According to DFT (r2SCAN), FeCo2PtN (P4/mmm) has a heat of formation of -0.14 eV per atom.